According to r²SCAN, IrPtCo6Si4 (Pm) (-1% biaxial strain in the (001) plane) has a net magnetic moment of 0.4 μB/atom.
At the r²SCAN+D3(BJ) level, Hf2Pt2S3Se5 (P3m1) (-2% uniaxial strain along [1-100]) shows a volume of 22 Å³/atom.
According to LDA, Sn4N2TeSe (P-6m2) (remark: doubtful) has a density of states within about 0.2 eV of the Fermi level of 0.398 states/eV per atom.
According to r²SCAN, LaInSe2 (R3m) has a hole mass (harmonic mean over directions) of 0.341 m_e.